Calculated properties

Compound  Space group  System  Theory  Remark  Substitutional energy [eV]
Bi1 Ge1 Te3  P-1, triclinic  substitutional As impurity at the Ge site (As_Ge), substitution level 1/6  GAM  doubtful: it includes the strain energy of another functional's geometry  -0.18
Pt2S2SeTe  P21/m  Cl substituting for S (site 1 of 2), 1 in 8  vdW-DF2  doubtful: it includes the strain energy of another functional's geometry  0.11
Y3C  Immm  Zr substituting for Y (site 1 of 2), 1 in 27  SevenNet-0 (machine-learned potential)  -  0.10
Ba8 Cu1 Pd3  R-3m, rhombohedral  substitutional Ni impurity at the Pd site (Ni_Pd), substitution level 1/6  DFT-PBEsol  -  1.36
Cu3 Ga8 Pd2  Cmmm, orthorhombic  substitutional Si impurity at the Ga site (Si_Ga) (next to 4 Cu, 4 Ga and 2 Pd), substitution level 1/16  DFT-PBEsol  -  0.23
In2 Pd3 Zn1  P4/mmm, tetragonal  substitutional Pt impurity at the Pd site (Pt_Pd) (next to 4 In, 6 Pd and 4 Zn), substitution level 1/12  DFT-PBEsol  -  0.11
Nb1 O8 Ti3  Pmm2, orthorhombic  substitutional Cl impurity at the O site (Cl_O) (site 2 of 6), substitution level 1/16  DFT (LDA)  doubtful: it includes the strain energy of another functional's geometry  2.60
C2 N3 Nb2 Ti3  I4/mmm, tetragonal  substitutional P impurity at the N site (P_N) (next to 2 Nb and 4 Ti), substitution level 1/15  vdW-DF2  doubtful: it includes the strain energy of another functional's geometry  2.63
Co2 P2 Ta1  P-3m1, trigonal  substitutional As impurity at the P site (As_P), substitution level 1/12  DFT-PBEsol  -  1.36
Ti2NbAl9  I4/mmm  V substituting for Ti, 1 in 8  MACE-MPA-0 (machine-learned potential)  -  0.60
Ba3 Sr1  P-6m2, hexagonal  substitutional Lu impurity at the Ba site (Lu_Ba) (next to 12 Ba), substitution level 1/27  WC  doubtful: it includes the strain energy of another functional's geometry  0.17
Hg1 K1 Te1 Tl1  F-43m, cubic  substitutional I impurity at the Te site (I_Te), substitution level 1/8  DFT-r2SCAN  doubtful  -0.10
chalcopyrite AgInS2  I-42d  Ta substituting for In, 1 in 8  DFT-HSE06  doubtful: it includes the strain energy of another functional's geometry  1.05
Sc2Pd9Te  P4/mmm  Se substituting for Te, 1 in 4  DFT-HSE06  doubtful: it includes the strain energy of another functional's geometry  0.72
Ir3 Ru1  C2/m, monoclinic  substitutional Au impurity at the Ir site (Au_Ir) (site 3 of 3), substitution level 1/24  DFT-r2SCAN  -  1.38
Al4 Cu1 Ni3  Im-3m, cubic  substitutional Zn impurity at the Al site (Zn_Al), substitution level 1/16  DFT (LDA)  doubtful: it includes the strain energy of another functional's geometry  0.68